{"compound": "Ta2Nb3W2", "space_group": "C2/m", "method": "r2SCAN meta-GGA", "hyperbolic window width [eV]": 0.00, "mean imaginary part of the interband dielectric function from 800 to 2500 nm": 36}
{"compound": "ThCo2Ge2", "space_group": "I4/mmm", "method": "r2SCAN meta-GGA", "atomic volume [Å³/atom]": 16.7}
{"compound": "LaNiGa2", "space_group": "Cmcm", "method": "r2SCAN meta-GGA", "Ni–Ga nearest-neighbor distance [angstrom]": 2.45, "La–Ni nearest-neighbor distance [angstrom]": 3.07}
{"compound": "YMg3Ni2", "space_group": "C2/m", "method": "r2SCAN meta-GGA", "g(EF) [per eV per atom]": 0.53}
{"compound": "(H3O)2C2O2N8", "space_group": "C2/m", "method": "r2SCAN+rVV10 shifted to the HSE06 gap", "direct optical absorption onset E_onset at 1 μm⁻¹ [eV]": 4.24, "calculated optical absorption onset relative to Eg [eV]": 0.00, "direct optical absorption onset E_onset at 10 μm⁻¹ [eV]": 4.35, "direct absorption coefficient at 589 nm [per μm]": 0.00, "η_max of an ideal 0.5 μm thick solar cell (direct transitions only) [%]": 0.0}
{"compound": "VFe2Ni", "space_group": "P4/mmm", "method": "r2SCAN meta-GGA", "G [GPa]": 80.8, "elastic modulus (E) [GPa]": 210, "Poisson's ratio": 0.30, "mass per unit volume [g cm⁻³]": 7.91, "modulus of hydrostatic compression [GPa]": 173, "Ranganathan–Ostoja-Starzewski anisotropy index": 2.9}
{"compound": "RhAl2", "space_group": "Fd-3m", "method": "r2SCAN meta-GGA", "volume-specific absorption cross-section σ_abs/V of a small sphere in H₂O (400–700 nm) [μm²/μm³]": 15, "volume-specific absorption cross-section σ_abs/V of a small sphere in H₂O (700–1350 nm) [μm²/μm³]": 5.6}
{"compound": "Ba3Pt2", "space_group": "P-3m1", "method": "r2SCAN meta-GGA", "total DOS at the Fermi energy calculated with SOC [per eV per atom]": 0.63}
{"compound": "Mn2TiGa", "space_group": "P4/mmm", "method": "r2SCAN meta-GGA", "bulk modulus B [GPa]": 108}
{"compound": "LaYGe2", "space_group": "Amm2", "method": "r2SCAN meta-GGA", "Drude plasma energy ħΩ_p [eV]": 3.19, "rms band velocity at the Fermi level [×10⁵ m/s]": 4.24, "resistivity–mean free path product (ρλ) [×10⁻¹⁶ Ω m²]": 21.5, "ωp,min [eV]": 1.89, "maximum plasma frequency [eV]": 4.53, "figure of merit ρλ along the optimal transport axis [×10⁻¹⁶ Ω m²]": 10.6}
{"compound": "Ba2Pd4InSn3", "space_group": "P-4m2", "method": "r2SCAN meta-GGA", "color coordinate L*": 84, "colour parameter a*": -3, "CIELAB b* (+ yellow, − blue)": 23, "C* value in CIELAB color space": 23}
{"compound": "orthorhombic BiTaO4", "method": "r2SCAN meta-GGA", "density of states effective mass for electrons [m₀]": 1.8, "effective density of states for electrons at T = 300 K [cm⁻³]": 6e+19, "gap to the next-higher conduction band [eV]": 0.23, "hole eff. mass [m₀]": 3.1, "density of states effective mass of holes [m₀]": 3.2, "effective density of states in the valence band at 300 K [cm⁻³]": 1.4e+20}
{"compound": "NaAlTa(PO4)3", "space_group": "R3c", "method": "r2SCAN meta-GGA", "n(Al 3p) per atom summed over filled states": 0.8, "normalized first moment of the occupied Al 3p projected density of states about the VBM [eV]": -5.66, "n(Ta 5d) per atom summed over filled states": 2.4, "normalized first moment of the occupied Ta 5d projected density of states about the VBM [eV]": -5.12, "n(P 3p) per atom summed over filled states": 1.1, "normalized first moment of the occupied P 3p projected density of states about the VBM [eV]": -5.46}
{"compound": "Zr6Al7", "space_group": "R-3m", "method": "r2SCAN meta-GGA", "reflectance at 450 nm [%]": 52, "reflectance at 550 nm [%]": 58, "reflectance at 633 nm [%]": 60, "reflectance at 650 nm [%]": 60}
{"compound": "NbB2", "space_group": "I41/amd", "method": "r2SCAN meta-GGA", "ρ × λ (worst axis) [×10⁻¹⁶ Ω m²]": 7.04}
{"compound": "Ba2FeUO6", "space_group": "Fm-3m", "method": "r2SCAN+U", "elastic tensor component C11 [GPa]": 241, "elastic tensor component C12 [GPa]": 98.4, "elastic tensor component C44 [GPa]": 74.2}
{"compound": "Mn3Si", "space_group": "Fm-3m", "method": "r2SCAN meta-GGA", "unscreened Drude ħω_p [eV]": 3.15, "lowest plasmon energy [eV]": 21.43, "total solar absorptance of an opaque surface [%]": 50, "daylight transmission at 10 nm thickness [%]": 26, "mean imaginary part of the interband dielectric function from 800 to 2500 nm": 27}
{"compound": "Zr3Ni4Si4", "space_group": "Immm", "method": "r2SCAN meta-GGA", "g(EF) [per eV per atom]": 0.20}
{"compound": "VOF", "space_group": "P21/c", "method": "r2SCAN+U", "VB1–VB2 splitting in the spin channel of the VBM [eV]": 0.00}
{"compound": "PtAlTaO6", "space_group": "P42nm", "method": "r2SCAN meta-GGA", "K/μ": 2.24, "compressional wave velocity [km s⁻¹]": 6.71, "transverse sound velocity [km s⁻¹]": 3.55, "average sound speed v_avg [km s⁻¹]": 3.97, "Debye characteristic temperature [K]": 540, "lower limit of lattice thermal conductivity [W/m·K]": 1.6}
{"compound": "GaZrF5", "space_group": "C2/c", "method": "r2SCAN meta-GGA", "Zr–F nearest-neighbor distance [angstrom]": 1.97, "Ga–F nearest-neighbor distance [angstrom]": 2.25}
{"compound": "LiPb2InBr6", "space_group": "R3", "method": "r2SCAN+rVV10 shifted to the HSE06 gap", "direct optical absorption onset E_onset at 1 μm⁻¹ [eV]": 3.15, "calculated optical absorption onset relative to Eg [eV]": 0.24, "direct optical absorption onset E_onset at 10 μm⁻¹ [eV]": 3.81, "direct absorption coefficient at 589 nm [per μm]": 0.00, "η_max of an ideal 0.5 μm thick solar cell (direct transitions only) [%]": 2.8}
{"compound": "La2PdAu3Sn4", "space_group": "P-4m2", "method": "r2SCAN meta-GGA", "real permittivity ε′ at 633 nm": -2.5, "imaginary part of the dielectric function at 633 nm": 20}
{"compound": "TiWCu", "space_group": "P4/nmm", "method": "r2SCAN meta-GGA", "total DOS at the Fermi energy calculated with SOC [per eV per atom]": 0.52, "cohesive energy with SOC [eV per atom]": 5.50}
{"compound": "SrZnIrO5", "space_group": "C2/c", "method": "r2SCAN meta-GGA", "Zn–O nearest-neighbor distance [angstrom]": 1.91, "Ir–O nearest-neighbor distance [angstrom]": 1.92, "Sr–O nearest-neighbor distance [angstrom]": 2.48}
{"compound": "CuMg2GeSe4", "space_group": "I-42m", "method": "r2SCAN+rVV10", "Cu 3d partial density of states at the Fermi level per eV per Cu atom": 0.31, "Ge 4s partial density of states at the Fermi level per eV per Ge atom": 0.71, "Ge 4p partial density of states at the Fermi level per eV per Ge atom": 0.064, "Se 4p partial density of states at the Fermi level per eV per Se atom": 0.49}
{"compound": "Cs2ThS3", "space_group": "C2/m", "method": "r2SCAN+rVV10", "calculated VBM–CBM gap [eV]": 3.01}
{"compound": "K2InPuF8", "space_group": "I-4m2", "method": "r2SCAN meta-GGA", "magnetic moment per atom [Bohr magnetons per atom]": 0.42}
{"compound": "AlV2Se4", "space_group": "Fd-3m", "method": "r2SCAN meta-GGA", "average Al Bader charge [e]": 2.21, "average V Bader charge [e]": 1.35, "average Se Bader charge [e]": -1.23}
{"compound": "Li3Ag(NO3)4", "space_group": "R32", "method": "r2SCAN meta-GGA", "average Li Bader charge [e]": 0.92, "average Ag Bader charge [e]": 0.80, "average N Bader charge [e]": 0.91, "average O Bader charge [e]": -0.60}
{"compound": "NaMgScCl6", "space_group": "P-31c", "method": "r2SCAN+rVV10", "enthalpy of formation [eV per atom]": -2.35}
{"compound": "FeTe2", "space_group": "C2/m", "method": "r2SCAN meta-GGA", "Fe–Te nearest-neighbor distance [angstrom]": 2.62}